Simulation summary

* ZnIn2Te4 [I-4]: DFT-LDA density ρ 6.111 g/cm³, average distance from each atom to its closest neighbor 2.656 Å, lattice parameter along the a axis 6.011 Å, c-axis length 12.11 Å, avg. NN distance at the Zn site (4 neighbors) 2.609 Å [measured: density 5.83 g/cm³ (defect chalcopyrite), a = 6.122, c = 12.24 Å (defect chalcopyrite, 298 K)]
* HgTe [P3221]: r2SCAN meta-GGA (remark: doubtful) orientationally averaged electronic relative permittivity ε_r,∞ 12.14, orientationally averaged refractive index in the long-wavelength limit 3.484 [measured: HgTe (F-43m): refractive index 3.7; HgTe (zincblende, F-43m): electronic permittivity 15.2 (77 K)]